Simulation summary

compound; space group; system; lab value; method; remark; result
Cu2SrGeSb2; #164; -; -; DFT (LDA); -; formation energy -0.24 eV per atom
Fe7Pt; Cmmm; +2% biaxial strain in the (010) plane; -; WC; -; "density of states within about 0.2 eV of the Fermi level 0.949 states/eV per atom; spin polarisation near the Fermi level 0.46 %; largest spin moment on one atom 2.715 μB"
SrEu4Mg; P4/mmm; -; -; DFT-PBEsol; -; magnetic moment 5.02 μB per atom
AlCsTe2; #40; -; -; PET-OMAD-S (machine-learned potential); -; "shear modulus (Hill average) 2.75 GPa; Young's modulus (Hill average) 7.21 GPa; Poisson's ratio (Hill average) 0.309; longitudinal speed of sound in a polycrystal 1.595 km/s; transverse speed of sound in a polycrystal 0.838 km/s; elastic Debye temperature 79.07 K"
TaW2SiMo2; #139; -; -; PET-OMat-S (machine-learned potential); -; lowest optical phonon at the zone centre (negative if imaginary) 53.24 cm⁻¹
Ir13Cr3; #38; -; -; r²SCAN+rVV10; -; "density of states within about 0.4 eV of the Fermi level 0.849 states/eV per atom; spin polarisation near the Fermi level 12.67 %; largest spin moment on one atom 2.472 μB"
PbHgSe; #129; -; -; PET-OMat-S (machine-learned potential); -; formation energy -0.35 eV per atom
HfIn2Br2I4; #12; (100) in-plane biaxial strain of +3%, no out-of-plane cell relaxation; -; DFT-r2SCAN; -; "energy relative to the unstrained cell 4.955 meV/atom; mean in-plane stress, positive in tension 0.631 GPa"
BaPt2Si; P63/mmc; -; -; MACE-MPA-0 (machine-learned potential); -; lowest optical phonon at the zone centre (negative if imaginary) 32.71 cm⁻¹
BePbHgSe3; Cm; -; -; DFT-r2SCAN; -; electron effective mass 0.35 electron masses
CrCa2O3Br; #129; -; -; r²SCAN+rVV10; not the ground state; formation energy -2.82 eV per atom
PbTl2Br4; #12; -3.6% strain applied along the [100] axis; -; DFT-PBEsol; -; volume 34.2 Å³ per atom
GaIr2Fe4Si; #115; -; -; HSEsol; -; calculated band gap 0.00 eV
Cu2La3O7; #139; -; -; DFT-PBEsol; without LO-TO splitting; highest zone-center phonon 653 cm⁻¹
Rh2ZnNiBi8; I4/mmm; -; -; DFT-PBEsol; -; lowest optical phonon at the zone centre (negative if imaginary) 38.77 cm⁻¹
Pd2C; I4/mcm; -; -; DFT-r2SCAN; doubtful; formation energy 0.85 eV per atom
VTiGe2; #25; -; -; DFT (LDA); -; formation energy -0.37 eV per atom
NbHf2AlO8; #119; -1.6% equibiaxial strain in (001); -; DFT-r2SCAN; -; "onset of strong absorption (10 per μm) 4.413 eV; reflectance at 589 nm 13.46 %; refractive index at 589 nm 2.159; extinction coefficient at 589 nm 0.000; refractive index at 193 nm 2.656; extinction coefficient at 193 nm 0.720"
XeBr2 (xenon(II) bromide); #139; -; -; SevenNet-0+D3(BJ) (machine-learned potential); doubtful: it relaxed to a cell whose proportions differ from the given one's by over 8%; volume 40.2 Å³ per atom
PdTa; #166; -; -; RPA@r²SCAN; -; energy relative to the P4/nmm structure 249.9 meV/atom
Ga5RuU; #123; -; -; PBEsol+SOC; "not the ground state; doubtful"; "density of states within about 0.2 eV of the Fermi level 0.931 states/eV per atom; largest spin moment on one atom 0.645 μB; largest orbital moment on one atom, in size 0.583 μB"
AuNi2Fe; #166; -0.75% equibiaxial strain in (0001); -; CHGNet 0.3.0 (machine-learned potential); -; volume 13.2 Å³ per atom
Ba4AsI5; #71; -; -; MACE-MPA-0 (machine-learned potential); -; formation energy -1.76 eV per atom
NbCr2TiO8; #21; fixed TiV2NbO8 cell; -; AM05; -; "density of states within about 0.4 eV of the Fermi level 0.294 states/eV per atom; spin polarisation near the Fermi level 98.70 %; largest spin moment on one atom 2.364 μB"
Hg2Cd3S3Te2; R3m; -; -; PET-OMAD-S (machine-learned potential); -; formation energy -0.35 eV per atom
CuAg2SbS4; #121; -; -; PET-MAD-S 1.6 (machine-learned potential); -; "elastic constant C44 23.57 GPa; Poisson's ratio (Hill average) 0.367; longitudinal speed of sound in a polycrystal 4.114 km/s; transverse speed of sound in a polycrystal 1.884 km/s; elastic Debye temperature 224.2 K"
CdSiO3; R-3c; -; CdSiO3 (phase not stated): formation enthalpy = -284.5 kcal/mol, or -2.467 eV/atom (298 K); MACE-MPA-0 (machine-learned potential); -; formation energy -1.98 eV per atom
ordered Mg0.5Cd0.5Te0.25Se0.75; #6; -; -; DFT-PBEsol; -; "hole mass (harmonic mean over directions) 0.304 m_e; energy relative to the C2 order 0.487 meV/atom"
Al4CoCe; #63; -; -; PBEsol+SOC; -; calculated band gap 0.00 eV
Y2LaO4I; #123; fixed LaBi2O4I cell; -; DFT-r2SCAN; -; "mean distance to the nearest neighbour 2.427 Å; mean distance from the Y site to its 4 nearest neighbours 2.187 Å"
GeTeF6; #148; at p = 5 GPa; -; DFT-HSE06; -; electron effective mass 0.83 electron masses
VSnPtSe6; Cm; spins alternating (110) planes; -; HSE12; -; calculated band gap 0.00 eV